Calculated properties

Within HSE06-D3(BJ)//r2SCAN+rVV10, the reaction O-H* + Si(nPr)(OMe)3 → O-Si(nPr)(OMe)2* + MeOH (first ligand exchange) on silanol-terminated SiO$_2$(101) in the α-cristobalite structure, α$_{OH}$ = 4.9 OH/nm² (single silanols only) (1.63 nm² surface cell) (remark: r2SCAN+rVV10 missed its lab check on barriers; a higher saddle may lie on the way) is found to have a barrier height referenced to the adsorbed state of 1.09 eV, a TS energy vs. separated reactants of -0.03 eV and a backward barrier from the adsorbed products of 1.27 eV. Within HSE06-D3(BJ)//r2SCAN+rVV10, the etch step (*Si)2GeCl2 → the surface without it + GeCl2(g) (GeCl2 leaving; once the site has reacted with 1 Cl2; Ge in place of the reacting Si atom) on Si(100)-(2×1):Cl with one Cl on each dimer atom (1.18 nm² surface cell) (remark: r2SCAN+rVV10 missed its lab check on barriers; includes the strain of a crowded layer) is found to have a kinetic barrier of 1.10 eV and a backward barrier from the adsorbed product state of 0.66 eV.